Simulation summary

NaTi<sub>5</sub>O<sub>4</sub> (P6<sub>3</sub>mc, No. 186) by r2SCAN+rVV10 => net magnetization 0.0 μB/atom
Li<sub>2</sub>Pr<sub>2</sub>Ge<sub>3</sub> (Cmcm, No. 63), H interstitial (H<sub>i</sub>) by r2SCAN (remark: 4f moments left out) => binding energy E<sub>b</sub> of one inserted H atom -0.24 eV, effective volume of one added hydrogen atom 5.0 Å^3, difference in total cell magnetic moment (with minus without one interstitial H atom) 0.00 μ_B
Zr<sub>4</sub>BN (P-4m2, No. 115) by r2SCAN => calculated density 6.11 g/cm^3, formation energy ΔE<sub>cp</sub> relative to the most competing phases 93 meV/atom, cohesive energy E<sub>c</sub> 6.49 eV per atom, density of states at the Fermi level 0.41 per eV per atom
monoclinic GaTe (C2/m) by HSE06 => calculated band gap 2.0 eV [expt.: band gap 1.8 eV (layered, 0 K)]
CuIn<sub>2</sub>Al<sub>2</sub>F<sub>15</sub> (R-3c, No. 167), (10-110) surface by r2SCAN+rVV10 => semilocal EA 8.38 eV, IE (semilocal DFT) 10.54 eV
CdGe3S4 (R-3m) by r2SCAN+rVV10 => calculated band gap 0.1 eV
ZnGeN<sub>2</sub> (zinc germanium nitride) (P-62m, No. 189) by r2SCAN => calculated density 5.02 g/cm^3, formation energy ΔE<sub>cp</sub> relative to the most competing phases 165 meV/atom, cohesive energy E<sub>c</sub> 3.90 eV per atom
(N<sub>2</sub>O)(CF<sub>4</sub>)<sub>2</sub>(PF<sub>5</sub>)<sub>5</sub> (R3m, No. 160) by r2SCAN+rVV10 => calculated density 2.43 g/cm^3, formation energy ΔE<sub>cp</sub> relative to the most competing phases 29 meV/atom, cohesive energy E<sub>c</sub> 4.17 eV per atom